Calculated properties

Formula, Symmetry, System, Theory, Result
trigonal ZrVS4, "P-3m1, no. 164", ε_biax = +1% in the (0001) plane, PBE+D3(BJ), "largest spin moment on one atom 1.033 μB; energy relative to the unstrained cell 1.936 meV/atom; mean in-plane stress, positive in tension 1.550 GPa"
trigonal NaLiTe2, "P3m1, no. 156", -, DFT (r2SCAN), calculated band gap 0.3 eV